AuSO3 (space group P21/m, no. 11) was studied in MACE-MPA-0+D3(BJ) (machine-learned potential), where its volume equals 14 Å³ per atom.